{"formula": "gas-phase reaction SiHCl(OCH₃)₂ + CH₃OH → SiH(OCH₃)₃ + HCl", "xc": "ωB97M-V//ωB97X-D3(BJ)", "remark": "this method missed its lab check on activation energies", "activation enthalpy at 298 K relative to the separated reactants on the singlet surface [kJ mol⁻¹]": 44.4}
{"formula": "protolysis reaction PtF₆(g) + HN(CH₃)₂(g) → Pt(N(CH₃)₂)F₅(g) + HF(g)", "xc": "r2SCAN-D4//ωB97X-D3(BJ)", "remark": "the same calculation in ωB97M-V missed its lab check on activation energies; strong spin-orbit coupling is left out", "ΔH‡(298 K) relative to separated reactants on the triplet surface [kJ mol⁻¹]": -80.1}
{"formula": "gas-phase reaction WH(O)F₃ + H₂ → WH₂(O)F₂ + HF", "xc": "r2SCAN-D4//ωB97X-D3(BJ) (ωB97X-V for some structures)", "remark": "the same calculation in ωB97M-V missed its lab check on activation energies", "activation enthalpy at 298 K relative to the separated reactants on the singlet surface [kJ mol⁻¹]": 147.5}
{"formula": "gas-phase oxidative-addition pathway from MoCl₄ + H₂S to MoH(SH)Cl₄", "xc": "r2SCAN-D4//ωB97X-D3(BJ)", "remark": "the same calculation in ωB97M-V missed its lab check on activation energies", "ΔH‡(298 K) relative to separated reactants on the triplet surface [kJ mol⁻¹]": 202.9}
{"formula": "the gas-phase protolysis MoOCl3 + HN(CH3)2 → MoO(N(CH3)2)Cl2 + HCl", "xc": "ωB97M-V//ωB97X-D3(BJ)", "remark": "this method missed its lab check on activation energies", "doublet TS enthalpy relative to isolated reactants (T = 298 K) [kJ mol⁻¹]": 11.8}
{"formula": "the gas-phase ligand exchange ScBr3 + SiH2I2 → ScBr2I + SiH2BrI", "xc": "ωB97M-V//ωB97X-D3(BJ)", "remark": "not checked against measurements", "activation enthalpy at 298 K relative to the separated reactants on the singlet surface [kJ mol⁻¹]": 15.4}
{"formula": "Cu + SiCl₃I product channel of the gas-phase CuI + SiCl₃ reaction", "xc": "PW6B95-D3(BJ)//ωB97X-D3(BJ)", "remark": "the same calculation in ωB97M-V missed its lab check on activation energies; the saddle lies below the separated products", "doublet TS enthalpy relative to isolated reactants (T = 298 K) [kJ mol⁻¹]": -42.1}
{"formula": "gas-phase ligand exchange Pt(CH3)3Cp + Al(CH3)3 → Pt(CH3)4 + Al(CH3)2Cp", "xc": "ωB97M-V//ωB97X-D3(BJ)", "remark": "not checked against measurements; the saddle lies below the separated products", "activation enthalpy at 298 K relative to the separated reactants on the singlet surface [kJ mol⁻¹]": 48.6}
{"formula": "gas-phase abstraction SiH(N(CH3)2)3 + NH2 → Si(N(CH3)2)3 + NH3", "xc": "r2SCAN-D4//ωB97X-D3(BJ)", "remark": "the same calculation in ωB97M-V missed its lab check on activation energies", "doublet TS enthalpy relative to isolated reactants (T = 298 K) [kJ mol⁻¹]": -7.3}
{"formula": "the gas-phase protolysis BBrI2 + HI → BI3 + HBr", "xc": "ωB97M-V//ωB97X-D3(BJ)", "remark": "this method missed its lab check on activation energies", "activation enthalpy at 298 K relative to the separated reactants on the singlet surface [kJ mol⁻¹]": 93.3}
{"formula": "O-atom transfer RuCl₂(CO)₂(g) + N₂O(g) → RuOCl₂(CO)₂(g) + N₂(g)", "xc": "PBE0-D3(BJ)//ωB97X-D3(BJ)", "remark": "the same calculation in ωB97M-V missed its lab check on activation energies; a far lower saddle may exist", "activation enthalpy at 298 K relative to the separated reactants on the singlet surface [kJ mol⁻¹]": 106.6}
{"formula": "gas-phase reaction Rh(NH₂)F₅ + NH₃ → Rh(NH₂)₂F₄ + HF", "xc": "PBE0-D3(BJ)//ωB97X-D3(BJ)", "remark": "the same calculation in ωB97M-V missed its lab check on activation energies; spin-contaminated", "enthalpic barrier on the quartet potential energy surface at 298 K with respect to infinitely separated reactants [kJ mol⁻¹]": -11.2}